Simulation summary

Formula, Symmetry, Method, Result
FeNi2Zn, Cmmm, r²SCAN, bulk resistivity times mean free path along the axis where the product is largest 11.7 ×10⁻¹⁶ Ω m²; spin polarization P of the electric current 74 %
CsAlP2SeS6, No. 5, r²SCAN+rVV10 shifted to the HSE06 gap, zero-frequency electronic refractive index 2.21; ion-clamped dielectric constant 4.87; real part of the complex refractive index at 589 nm 2.30; Δn (long-wavelength limit) 0.189; birefringence at a wavelength of 589 nm 0.242; Abbe no. 16
Mn2Pt9Bi, P4/mmm, r²SCAN, orbital-resolved DOS at EF for Mn 3d (eV⁻¹ per Mn atom) 0.19; orbital-resolved DOS at EF for Pt 5d (eV⁻¹ per Pt atom) 0.67; orbital-resolved DOS at EF for Bi 6s (eV⁻¹ per Bi atom) 0.024; orbital-resolved DOS at EF for Bi 6p (eV⁻¹ per Bi atom) 0.18
BaBiSbO6, No. 163, r²SCAN, occupation n_5p per Ba atom 5.9; DOS-weighted average of E − E_VBM over occupied Ba 5p states -9.69 eV; occupation n_6s per Bi atom 1.0; DOS-weighted average of E − E_VBM over occupied Bi 6s states -8.36 eV; occupation n_6p per Bi atom 1.1; DOS-weighted average of E − E_VBM over occupied Bi 6p states -3.42 eV